Simulation summary

With LDA, we obtain for the (010) surface of β-Ag2Te (space group P21/c) (4.4 Å film) (remark: doubtful: it includes the strain energy of another functional's geometry) a surface energy of 0.46 J/m². With optB86b-vdW, we obtain for CaGeSi(11$\bar{2}$0) (space group No. 160) (t$_{film}$ = 11.8 Å) (remark: doubtful: it includes the strain energy of another functional's geometry) a surface energy of 1.07 J/m². Calculations on ordered In$_{0.5}$Ga$_{0.5}$Sb(11$\bar{2}$0) (space group No. 156) (t$_{film}$ = 8.9 Å) with PBE+D3 (remark: doubtful: it includes the strain energy of another functional's geometry) yield a surface energy of 0.45 J/m². Calculations on CCo$_{2}$Se(100) (space group No. 31) (t$_{film}$ = 4.2 Å) with PBE yield a surface energy of 1.13 J/m². Calculations on ordered Hf$_{0.5}$Zr$_{0.5}$N(11$\bar{2}$0) (space group No. 187) (t$_{film}$ = 4.8 Å) with PBE yield a surface energy of 2.44 J/m². Calculations on the (010) face of InGaAlAs$_{3}$ (indium gallium aluminum arsenide) (space group No. 44) (t$_{film}$ = 4.1 Å) with WC (remark: doubtful: it includes the strain energy of another functional's geometry) yield a surface energy of 0.57 J/m². Calculations on the (110) surface of HgTe (space group F-43m) (13.8 Å film) with PBEsol yield a surface energy of 0.19 J/m². In the lab, SiO2 (amorphous, fused silica) shows a mean surface energy of 0.3 J/m² (approximate, solid-vapour). With PET-MAD-S 1.6 (machine-learned potential), we obtain for the (110) face of silica (SiO$_{2}$) (space group No. 20) (t$_{film}$ = 4.4 Å) a surface energy of 0.65 J/m². Calculations on the (010) face of Ta$_{2}$NbP$_{3}$ (tantalum niobium phosphide) (space group No. 38) (t$_{film}$ = 8.2 Å) with PET-OMAD-S (machine-learned potential) (remark: doubtful: the cell's symmetry or starting geometry may have kept it from a lower structure) yield a surface energy of 2.54 J/m². With PBEsol, we obtain for rutile-type chromium dioxide(100) (t$_{film}$ = 6.6 Å) a surface energy of 1.19 J/m². Calculations on B19 IrMo(110) (space group No. 51) (t$_{film}$ = 4.7 Å) with PET-OMat-S (machine-learned potential) yield a surface energy of 2.91 J/m². With EAM (force field), we obtain for the (11$\bar{2}$0) face of Pt-Au compound PtAu (space group No. 187) (t$_{film}$ = 8.3 Å) a surface energy of 1.57 J/m². Calculations on the (11-20) surface of MgZn4S5 (space group R3m) (7.8 Å film) with PET-OMat-S (machine-learned potential) yield a surface energy of 0.41 J/m². Calculations on Ge$_{4}$Si$_{2}$Ta$_{3}$(001) (space group No. 21) (t$_{film}$ = 6.7 Å) with PBE (remark: doubtful: it includes the strain energy of another functional's geometry) yield a surface energy of 1.74 J/m². With r2SCAN+rVV10, we obtain for the (001) face of Hf-Cd compound Hf$_{2}$Cd (space group No. 139) (t$_{film}$ = 20.6 Å) a surface energy of 2.93 J/m². With PBE, we obtain for the (100) surface of SrZnPF (space group P4/nmm) (6.1 Å film) a surface energy of 0.74 J/m². Calculations on the (010) face of Co-Fe compound CoFe (space group No. 11) (t$_{film}$ = 8.0 Å) with PBE yield a surface energy of 2.31 J/m². Calculations on the (101) face of Nb-W-Mo compound Nb$_{2}$WMo$_{2}$ (space group No. 139) (t$_{film}$ = 12.6 Å) with MACE-MPA-0 (machine-learned potential) yield a surface energy of 2.95 J/m². Calculations on the (11-20) surface of ilmenite-type MgSnO3 (space group R-3) (5.3 Å film) with rigid-ion Morse (force field) yield a surface energy of 1.83 J/m². Calculations on the (11-20) surface of WSiC2 (space group R3m) (7.7 Å film) with PET-OMat-S (machine-learned potential) yield a surface energy of 1.93 J/m². Calculations on the (110) surface of Ba2AgSb (space group Fm-3m) (11.6 Å film) with PBEsol yield a surface energy of 0.49 J/m². With PBE, we obtain for AlAs$_{2}$B(11$\bar{2}$0) (space group No. 160) (t$_{film}$ = 12.8 Å) (remark: doubtful: it includes the strain energy of another functional's geometry) a surface energy of 0.43 J/m². With PBEsol, we obtain for GeMoSi(100) (space group No. 107) (t$_{film}$ = 9.8 Å) (remark: doubtful: it includes the strain energy of another functional's geometry) a surface energy of 2.52 J/m². Calculations on AlAs$_{2}$Bi$_{2}$Ga$_{3}$(010) (space group No. 8) (t$_{film}$ = 8.6 Å) with PBE yield a surface energy of 0.38 J/m².